Al2SbAs (P-4m2), Bi on Al's site, an ordered alloy, with the pure elements as reservoirs by rev-vdW-DF2 with HSE06 band edges (remark: not checked against measurements) => defect formation energy E^f for a mid-gap Fermi level 1.95 eV, lowest-formation-energy charge state at midgap 0.00 e
3C-SiC (F-43m), vanadium (V, which isn't a vacancy) on Si's site, 3C polytype, charge 0, spin 1/2, about D2d symmetry, nucleus: Si with 4 C at 1.89 Å, 4.36 Å from the atom with the most spin, mean of 4 alike by PBEsol on HSE06 geometries (remark: not a gapped ground state in this method; the isotropic part lacks core polarization) => isotropic HFCC of ²⁹Si -0.88 MHz, anisotropic part b of the silicon-29 hyperfine interaction (where A∥ = a + 2b) -0.12 MHz
fluorinated monoclinic HfO<sub>2</sub>(001) surface with 7.6 bridging F atoms per nm², Si atom (bonded to 4 H) of intact adsorbed SiH4, surface coverage 0.95 nm⁻² by HSE06 ΔSCF on r2SCAN+rVV10 geometries (remark: not checked against measurements; one of several forms of this termination; the surface is metastable, as it has a lower form) => shift in Si 2p3/2 core ionisation energy relative to silicon attached to 4 H in SiH<sub>4</sub> gas -0.22 eV
O vacancy in amorphous In–Ga–Zn–O with a cation ratio In:Ga:Zn of 1:3:6, number of atoms: 154, sample index: 7 by HISS + transition-state theory with r2SCAN prefactors (remark: a learned potential made the glass; not checked against measurements; corrected for the glass's own relaxation) => log10 of the effective defect diffusivity in cm²/s at 100 °C, Fermi level at the conduction band minimum, including trapping at charge 0 -43.4